{"formula": "amorphous SiO2/HfO2 with an oxide layer of 75% Ba and 25% Gd", "xc": "r2SCAN", "remark": "a learned potential made the glass", "shift in threshold voltage [V]": -1.00, "thickness gain [Å]": 3.06, "formation energy E_f per cation (crystalline oxide reference) [eV]": -1.15}
{"formula": "amorphous SiO2/HfO2 with an oxide layer of 75% Ti and 25% Cs", "xc": "r2SCAN", "remark": "a learned potential made the glass", "shift in threshold voltage [V]": -0.585, "thickness gain [Å]": 2.82, "formation energy E_f per cation (crystalline oxide reference) [eV]": -0.609}
{"formula": "(Te,Ti)Ox-inserted amorphous SiO2/HfO2 (inserted cations: 75% Te, 25% Ti)", "xc": "r2SCAN", "remark": "a learned potential made the glass", "shift in threshold voltage [V]": -0.784, "thickness gain [Å]": 3.37, "formation energy E_f per cation (crystalline oxide reference) [eV]": -0.174}
{"formula": "(Ga,W)Ox-inserted amorphous SiO2/HfO2 (inserted cations: 75% Ga, 25% W)", "xc": "r2SCAN", "remark": "a learned potential made the glass", "shift in threshold voltage [V]": 0.185, "thickness gain [Å]": 2.66, "formation energy E_f per cation (crystalline oxide reference) [eV]": 0.264}